DFT results

| Formula | Symmetry | Case | Functional | IP [eV] | measured |
|---|---|---|---|---|---|
| TiO₂ | Pnma | (010) surface plane, 7.5 Å thick film | HSE06 | 8.79 | TiO2 (phase not stated): ionisation energy = 7.3 eV |
| AlGa₃N₃P | Cm | (010) surface plane, 6.7 Å thick film | r²SCAN | 5.55 | - |
| ordered Ge₀.₅Si₀.₅O₂ | C222₁ | (110) surface plane, 15.0 Å thick film | PBE0@PBE | 10.05 | - |
| ZnHg₂Te₃ | - | slab cut parallel to the (010) plane, around 13 Å thick, {110} surface in the parent cubic setting, substitutional S on the outermost Te sites | RPBE+D3 | 4.92 | - |